DFT results

Task: estimate the DFT-PBEsol result for the Pt₂CoO₆ (101̄1) surface [P3̄1m] (12.0 Å thick film).
Answer: DOS within ~0.2 eV of E_F 0.673 states/eV per atom, spin polarisation in the vicinity of the Fermi level -19.63 % and maximum site-projected spin moment 2.102 μ_B

Task: estimate the DFT-PBEsol result for the Rh₆VTi₅ (001) surface [Immm] (18.1 Å thick film).
Answer: DOS within ~0.2 eV of E_F 0.845 states/eV per atom

Task: estimate the BLYP result for In₂ZnLa₃ [P4/mmm].
Answer: DOS within ~0.2 eV of E_F 0.915 states/eV per atom

Task: estimate the DFT-PBEsol result for the AgNiSr₃ (110) surface [C2/m] (12.0 Å thick film).
Answer: DOS within ~0.2 eV of E_F 0.776 states/eV per atom

Q: What does DFT-r2SCAN give for the In₂PdRhLa (100) surface [P4/nmm] (4.5 Å thick film)?
A: The DOS within ~0.2 eV of E_F is 0.547 states/eV per atom.

Q: What does vdW-DF3-opt1 give for the Heusler InPt₂Sc (110) surface (9.2 Å thick film)?
A: The DOS within ~0.2 eV of E_F is 0.424 states/eV per atom.

Task: estimate the vdW-DF2 result for the Mo₃WNbTa (001) surface [P2₁/m] (8.5 Å thick film).
Answer: DOS within ~0.2 eV of E_F 0.972 states/eV per atom

Task: estimate the DFT (LDA) result for the AgYMg₄ (001) surface [Pmma] (22.9 Å thick film).
Answer: DOS within ~0.2 eV of E_F 0.603 states/eV per atom

Q: What does DFT-r2SCAN give for the NiPt₄Co (110) surface [P4/mmm] (5.7 Å thick film)?
A: The DOS within ~0.2 eV of E_F is 1.057 states/eV per atom, the spin polarisation in the vicinity of the Fermi level is -33.21 % and the maximum site-projected spin moment is 2.357 μ_B.

Task: estimate the HISS result for a (110)-oriented slab of AlCr₄ (roughly 9 Å in thickness, a {310} face of the cubic parent, outermost chromium substituted with vanadium).
Answer: DOS within ~0.2 eV of E_F 0.448 states/eV per atom

Q: What does DFT-PBEsol give for the (11-20) surface of Au2AgCuIn [R3m] (5.9 Å film) (remark: doubtful)?
A: The DOS within ~0.2 eV of E_F is 0.374 states/eV per atom.

Task: estimate the DFT-PBEsol result for the (100) surface of Ni3Sn [I4/mmm] (5.6 Å film).
Answer: DOS within ~0.2 eV of E_F 1.311 states/eV per atom

Q: What does DFT-HSE06 give for the GaRhSr (101) surface [P4/nmm] (7.5 Å thick film)?
A: The DOS within ~0.2 eV of E_F is 0.547 states/eV per atom.

Q: What does DFT-HSE06 give for the Ga₂Pd₄LaCa (112̄0) surface [P6̄m2] (6.5 Å thick film) (remark: doubtful)?
A: The DOS within ~0.2 eV of E_F is 0.496 states/eV per atom.

Task: estimate the BLYP result for a (101̄0)-oriented slab of GaPdMg (slab thickness of about 8 Å, indexed in the ordered cell, Ga atoms nearest the surface replaced with In).
Answer: DOS within ~0.2 eV of E_F 0.435 states/eV per atom

Q: What does r²SCAN+SOC give for the Au₄TiMg (110) surface [P4/mmm] (9.6 Å thick film)?
A: The DOS within ~0.2 eV of E_F is 0.712 states/eV per atom.